DFT-HSE06 run on GaAgCa2 (No. 123) (remark: without LO-TO splitting) finished: highest zone-center phonon = 185 cm-1
MACE-MPA-0 (machine-learned potential) run on GaIn4P3As2 (No. 160), -1.5% strain applied along the [11-20] axis (remark: without LO-TO splitting) finished: highest zone-center phonon = 328 cm-1